r2SCAN on r2SCAN+rVV10 geometries run on α-cristobalite SiO2(101) surface with 4.9 single silanol groups per nm², C atom (in C5H13O2Si; bonded to 3 H and C) of the adsorbed product of the step O-H* + Si(nPr)(OMe)3 → O-Si(nPr)(OMe)2* + MeOH, coverage 0.61 × 10¹⁴ cm⁻² (remark: the product may have lower forms) finished: Bader charge of C (ground state) = 0.03 e, Bader charge of C (with the core hole, counting its charge) = -1.08 e, adsorbate's gain of Bader electrons with the core hole (which overstates the charge transfer) = 0.06
r2SCAN on r2SCAN+rVV10 geometries run on bare (0001)-oriented ruthenium surface, C atom (bonded to 3 H and Hf; one of 2 alike) of intact adsorbed HfCp2Me2, coverage 0.99 × 10¹⁴ cm⁻² (remark: at best metastable, as a reacted form is lower; the hole is probably overscreened in this small cell; a charge-transfer final state, so the main line may lie higher) finished: Bader charge of C (with the core hole, counting its charge) = -1.22 e, adsorbate's gain of Bader electrons with the core hole (which overstates the charge transfer) = 0.70